Simulation summary

Compound & System & Functional & Remark & Result \\
\hline
a-Ga-Zn-O (cation ratio Ga:Zn = 1:5) & Zn atom (bonded to 4 O; 3.85 Å from the defect) (the higher in shift of 2 such) at an O vacancy (charge 0; the missing O was bonded to 4 Zn; nearest metals Zn at 1.3 Å, Zn at 1.7 Å, Zn at 1.8 Å, Zn at 2.9 Å and Zn at 3.5 Å) & DFT (r2SCAN) & not checked against measurements; a learned potential made the glass; with the core hole its sign may differ & initial-state Zn 1s core-level binding energy shift relative to the Zn average in the defect-free film -0.06 eV; defect-induced initial-state shift in the Zn 1s binding energy of the same atom 0.06 eV \\
amorphous Ga-Zn oxide (Ga:Zn = 1:1) & Zn atom (bonded to 4 O; 2.45 Å from the defect) at interstitial H (charge -1; as a hydroxyl; nearest metals Zn at 2.5 Å, Zn at 2.6 Å, Zn at 3.0 Å, Ga at 3.0 Å and Zn at 3.2 Å) & DFT (r2SCAN) & not checked against measurements; a learned potential made the glass; metals trap two of the electrons; without the cell's charged background, about 0.2 eV higher per unit of positive charge; with the core hole its sign may differ & initial-state Zn 1s core-level binding energy shift relative to the Zn average in the defect-free film 0.46 eV; defect-induced initial-state shift in the Zn 1s binding energy of the same atom 0.15 eV \\
amorphous In-Ga-Zn-O (In:Ga:Zn = 1:1:4) & Zn atom (bonded to 3 O; to 4 O without the defect; 1.71 Å from the defect) at an O vacancy with one H 3.0 Å away (charge -1; as H on metal; the missing O was bonded to 1 In and 2 Zn; the metals nearest to the vacant site are In at 1.5 Å, Zn at 1.7 Å, Zn at 2.6 Å, Ga at 3.1 Å and Zn at 3.1 Å) & DFT (r2SCAN) & not checked against measurements; a learned potential made the glass; metals trap two of the electrons, and in HSE06 such forms are almost never as stable as charge +1; without the cell's charged background, about 0.2 eV higher per unit of positive charge; with the core hole its sign may differ & initial-state Zn 1s core-level binding energy shift relative to the Zn average in the defect-free film 0.64 eV; defect-induced initial-state shift in the Zn 1s binding energy of the same atom 0.79 eV \\
a-Ga-Zn-O (cation ratio Ga:Zn = 1:2) & Zn atom (bonded to 5 O; 2.16 Å from the defect) at an O vacancy holding two H (charge +2; as one H on metal and a hydroxyl; the missing O was bonded to 1 Ga and 3 Zn; nearest metals Zn at 1.7 Å, Zn at 2.0 Å, Zn at 2.9 Å, Ga at 3.0 Å and Zn at 3.1 Å) & DFT (r2SCAN) & not checked against measurements; a learned potential made the glass; includes a lasting rearrangement of the glass; without the cell's charged background, about 0.2 eV higher per unit of positive charge; with the core hole its sign may differ & initial-state Zn 1s core-level binding energy shift relative to the Zn average in the defect-free film 0.01 eV; defect-induced initial-state shift in the Zn 1s binding energy of the same atom 0.58 eV \\
amorphous In-Zn oxide (In:Zn = 2:1) & Zn atom (bonded to 4 O; 3.92 Å from the defect) at interstitial H (charge +1; as a hydroxyl; nearest metals Zn at 2.4 Å, Zn at 2.5 Å, Zn at 2.5 Å, In at 2.8 Å and Zn at 2.9 Å) & DFT (r2SCAN) & not checked against measurements; a learned potential made the glass; without the cell's charged background, about 0.2 eV higher per unit of positive charge; with the core hole its sign may differ & initial-state Zn 1s core-level binding energy shift relative to the Zn average in the defect-free film 0.00 eV; defect-induced initial-state shift in the Zn 1s binding energy of the same atom 0.15 eV \\
amorphous In-Ga-Zn oxide (In:Ga:Zn = 1:1:2) & Zn atom (neighbours O at 1.92, 1.97, 2.00 and 2.21 Å; nearest metal Zn at 2.91 Å; 2.33 Å from the defect) at interstitial H (charge +1; as a hydroxyl; nearest metals Zn at 2.3 Å, Zn at 2.4 Å, Ga at 2.8 Å, Zn at 3.1 Å and Ga at 3.2 Å) & DFT (r2SCAN) & not checked against measurements; a learned potential made the glass; without the cell's charged background, about 0.2 eV higher per unit of positive charge; with the core hole its sign may differ & initial-state Zn 1s core-level binding energy shift relative to the Zn average in the defect-free film 0.59 eV; defect-induced initial-state shift in the Zn 1s binding energy of the same atom 0.39 eV \\
amorphous In-Ga-Zn-O (In:Ga:Zn = 4:1:1) & Zn atom (neighbours O at 1.93, 1.93, 1.97 and 1.99 Å; nearest metal Ga at 3.15 Å), undefected host, quenched structure no. 7 & DFT (r2SCAN) & not checked against measurements; a learned potential made the glass & initial-state Zn 1s core-level binding energy shift relative to the Zn average in the defect-free film -0.30 eV \\
amorphous In-Ga-Zn-O (In:Ga:Zn = 5:1:3) & Zn atom (bonded to 4 O; 2.59 Å from the defect) at interstitial H (charge +1; as a hydroxyl; nearest metals Zn at 2.4 Å, Ga at 2.4 Å, In at 2.4 Å, In at 2.5 Å and Zn at 2.6 Å) & DFT (r2SCAN) & not checked against measurements; a learned potential made the glass; without the cell's charged background, about 0.2 eV higher per unit of positive charge; with the core hole its sign may differ & initial-state Zn 1s core-level binding energy shift relative to the Zn average in the defect-free film 0.12 eV; defect-induced initial-state shift in the Zn 1s binding energy of the same atom 0.18 eV \\
a-Ga-Zn-O (cation ratio Ga:Zn = 2:1) & Zn atom (bonded to 4 O; 3.76 Å from the defect) at an O vacancy (charge 0; the missing O was bonded to 2 Ga and 2 Zn; nearest metals Zn at 2.1 Å, Ga at 2.2 Å, Ga at 2.2 Å, Zn at 2.3 Å and Ga at 3.5 Å) & DFT (r2SCAN) & not checked against measurements; a learned potential made the glass; with the core hole its sign may differ & initial-state Zn 1s core-level binding energy shift relative to the Zn average in the defect-free film -0.22 eV; defect-induced initial-state shift in the Zn 1s binding energy of the same atom 0.32 eV \\
amorphous In-Ga-Zn-O (In:Ga:Zn = 2:3:1) & Zn atom (neighbours O at 2.03, 2.08, 2.11, 2.12 and 2.14 Å; nearest metal Ga at 2.92 Å), undefected host, quenched structure no. 7 & DFT (r2SCAN) & not checked against measurements; a learned potential made the glass & initial-state Zn 1s core-level binding energy shift relative to the Zn average in the defect-free film 0.01 eV \\
amorphous In-Ga-Zn-O (In:Ga:Zn = 1:4:1) & Zn atom (bonded to 4 O; 3.17 Å from the defect) at an O vacancy holding two H (charge 0; as two H on metals; the missing O was bonded to 1 In, 1 Ga and 1 Zn; nearest metals Zn at 2.1 Å, Ga at 2.2 Å, In at 2.6 Å, Ga at 2.8 Å and Zn at 3.1 Å) & DFT (r2SCAN) & not checked against measurements; a learned potential made the glass; with the core hole its sign may differ & initial-state Zn 1s core-level binding energy shift relative to the Zn average in the defect-free film 0.24 eV; defect-induced initial-state shift in the Zn 1s binding energy of the same atom -0.03 eV \\
a-In-Zn-O (cation ratio In:Zn = 1:5) & Zn atom (bonded to 4 O; 3.54 Å from the defect) at interstitial H (charge -1; as H on metal; nearest metals Zn at 1.6 Å, Zn at 1.7 Å, Zn at 2.9 Å, Zn at 3.2 Å and Zn at 3.2 Å) & DFT (r2SCAN) & not checked against measurements; a learned potential made the glass; usually not the lowest form at this charge; includes a lasting rearrangement of the glass; without the cell's charged background, about 0.2 eV higher per unit of positive charge; with the core hole its sign may differ & initial-state Zn 1s core-level binding energy shift relative to the Zn average in the defect-free film -0.50 eV; defect-induced initial-state shift in the Zn 1s binding energy of the same atom 0.08 eV \\
a-In-Zn-O (cation ratio In:Zn = 1:3) & Zn atom (bonded to 4 O; 2.53 Å from the defect) at an O vacancy with one H 3.2 Å away (charge -1; as H on metal; the missing O was bonded to 4 Zn; the metals nearest to the vacant site are Zn at 1.5 Å, Zn at 1.6 Å, Zn at 2.0 Å, Zn at 2.7 Å and Zn at 3.2 Å) & DFT (r2SCAN) & not checked against measurements; a learned potential made the glass; it may ionize in a larger cell; metals trap two of the electrons, and in HSE06 such forms are almost never as stable as charge +1; without the cell's charged background, about 0.2 eV higher per unit of positive charge; with the core hole its sign may differ & initial-state Zn 1s core-level binding energy shift relative to the Zn average in the defect-free film 0.12 eV; defect-induced initial-state shift in the Zn 1s binding energy of the same atom 0.01 eV \\
amorphous In-Ga-Zn-O (In:Ga:Zn = 2:1:3) & Zn atom (bonded to 4 O; 3.85 Å from the defect) at an O vacancy holding two H (charge +2; as one H on metal and a hydroxyl; the missing O was bonded to 1 Ga and 3 Zn; nearest metals Zn at 1.9 Å, Zn at 2.0 Å, Zn at 2.3 Å, Ga at 3.1 Å and Zn at 3.4 Å) & DFT (r2SCAN) & not checked against measurements; a learned potential made the glass; without the cell's charged background, about 0.2 eV higher per unit of positive charge; with the core hole its sign may differ & initial-state Zn 1s core-level binding energy shift relative to the Zn average in the defect-free film 0.03 eV; defect-induced initial-state shift in the Zn 1s binding energy of the same atom -0.15 eV \\
amorphous In-Ga-Zn oxide (In:Ga:Zn = 1:3:6) & Zn atom (bonded to 4 O; 2.65 Å from the defect) at interstitial H (charge +1; as a hydroxyl; nearest metals Zn at 2.3 Å, Zn at 2.4 Å, Ga at 2.5 Å, Zn at 2.6 Å and Ga at 2.7 Å) & DFT (r2SCAN) & not checked against measurements; a learned potential made the glass; without the cell's charged background, about 0.2 eV higher per unit of positive charge; with the core hole its sign may differ & initial-state Zn 1s core-level binding energy shift relative to the Zn average in the defect-free film -0.17 eV; defect-induced initial-state shift in the Zn 1s binding energy of the same atom 0.12 eV \\
amorphous Ga-Zn oxide (Ga:Zn = 5:1) & Zn atom (bonded to 4 O; 3.69 Å from the defect) at an O vacancy (charge +2; the missing O was bonded to 2 Ga and 1 Zn; nearest metals Ga at 2.0 Å, Ga at 2.1 Å, Zn at 2.5 Å, Ga at 3.6 Å and Zn at 3.7 Å) & DFT (r2SCAN) & not checked against measurements; a learned potential made the glass; without the cell's charged background, about 0.2 eV higher per unit of positive charge; with the core hole its sign may differ & initial-state Zn 1s core-level binding energy shift relative to the Zn average in the defect-free film 0.12 eV; defect-induced initial-state shift in the Zn 1s binding energy of the same atom 0.52 eV \\
amorphous InGaZnO4 & Zn atom (bonded to 4 O and 1 H; to 4 O without the defect; 2.01 Å from the defect) at an O vacancy holding one H (charge -1; as H on metal; the missing O was bonded to 1 Ga and 3 Zn; nearest metals Zn at 1.6 Å, Zn at 1.8 Å, Ga at 1.9 Å, Zn at 2.0 Å and In at 3.4 Å) & DFT (r2SCAN) & not checked against measurements; a learned potential made the glass; metals trap two of the electrons, and in HSE06 such forms are almost never as stable as charge +1; without the cell's charged background, about 0.2 eV higher per unit of positive charge; with the core hole its sign may differ & initial-state Zn 1s core-level binding energy shift relative to the Zn average in the defect-free film 0.38 eV; defect-induced initial-state shift in the Zn 1s binding energy of the same atom -0.05 eV \\
amorphous In-Ga-Zn-O (In:Ga:Zn = 3:1:1) & Zn atom (bonded to 4 O; 3.67 Å from the defect) at an O vacancy with one H 3.6 Å away (charge -1; as H on metal; the missing O was bonded to 2 In and 1 Zn; the metals nearest to the vacant site are In at 1.6 Å, In at 2.1 Å, In at 2.2 Å, Zn at 2.6 Å and Zn at 3.1 Å) & DFT (r2SCAN) & not checked against measurements; a learned potential made the glass; it may ionize in a larger cell; metals trap two of the electrons, and in HSE06 such forms are almost never as stable as charge +1; without the cell's charged background, about 0.2 eV higher per unit of positive charge; with the core hole its sign may differ & initial-state Zn 1s core-level binding energy shift relative to the Zn average in the defect-free film -0.13 eV; defect-induced initial-state shift in the Zn 1s binding energy of the same atom 0.05 eV \\
amorphous In-Ga-Zn-O (In:Ga:Zn = 5:1:6) & Zn atom (bonded to 5 O; 3.19 Å from the defect) at interstitial H (charge +1; as a hydroxyl; nearest metals In at 2.6 Å, In at 2.6 Å, Zn at 2.7 Å, Zn at 2.7 Å and In at 3.0 Å) & DFT (r2SCAN) & not checked against measurements; a learned potential made the glass; without the cell's charged background, about 0.2 eV higher per unit of positive charge; with the core hole its sign may differ & initial-state Zn 1s core-level binding energy shift relative to the Zn average in the defect-free film -0.03 eV; defect-induced initial-state shift in the Zn 1s binding energy of the same atom -0.12 eV \\
a-In-Zn-O (cation ratio In:Zn = 1:2) & Zn atom (bonded to 4 O; 3.16 Å from the defect) at two interstitial H from a split H2 (charge 0; as one H on metal and a hydroxyl; the metals nearest to either H are Zn at 1.6 Å, Zn at 2.4 Å, Zn at 2.4 Å, Zn at 2.5 Å and In at 2.6 Å) & DFT (r2SCAN) & not checked against measurements; a learned potential made the glass; with the core hole its sign may differ & initial-state Zn 1s core-level binding energy shift relative to the Zn average in the defect-free film -0.32 eV; defect-induced initial-state shift in the Zn 1s binding energy of the same atom 0.00 eV \\
a-In-Zn-O (cation ratio In:Zn = 5:1) & Zn atom (bonded to 4 O; 3.58 Å from the defect) at interstitial H (charge -1; as H on metal; nearest metals In at 1.9 Å, In at 2.0 Å, Zn at 2.7 Å, In at 3.2 Å and In at 3.4 Å) & DFT (r2SCAN) & not checked against measurements; a learned potential made the glass; usually not the lowest form at this charge; without the cell's charged background, about 0.2 eV higher per unit of positive charge; with the core hole its sign may differ & initial-state Zn 1s core-level binding energy shift relative to the Zn average in the defect-free film 0.32 eV; defect-induced initial-state shift in the Zn 1s binding energy of the same atom -0.02 eV \\
a-In-Zn-O (cation ratio In:Zn = 1:1) & Zn atom (bonded to 4 O; 3.29 Å from the defect) (the higher in shift of 2 such) at an O vacancy with one H 2.0 Å away (charge -1; as H on metal; the missing O was bonded to 1 In and 3 Zn; the metals nearest to the vacant site are In at 1.6 Å, Zn at 1.9 Å, Zn at 2.1 Å, Zn at 2.6 Å and Zn at 3.3 Å) & DFT (r2SCAN) & not checked against measurements; a learned potential made the glass; it may ionize in a larger cell; metals trap two of the electrons, and in HSE06 such forms are almost never as stable as charge +1; without the cell's charged background, about 0.2 eV higher per unit of positive charge; with the core hole its sign may differ & initial-state Zn 1s core-level binding energy shift relative to the Zn average in the defect-free film 0.29 eV; defect-induced initial-state shift in the Zn 1s binding energy of the same atom -0.01 eV \\